First-principles data

Formula	Symmetry	Case	Method	Remark	Isotropic ¹¹⁵In hyperfine coupling a [MHz]	Axial ¹¹⁵In hyperfine coupling b (A∥ = a + 2b) [MHz]
bixbyite In2O3	Ia-3	Tc on In's site, charge +1, spin 3/2, on the In site with 6 O at a mean 2.18 Å, about S6 symmetry, nucleus: In with 6 O at 2.12 to 2.27 Å, 3.35 Å from the atom with the most spin, mean of 6 alike	HSE	the isotropic part lacks core polarization	63.0	1.97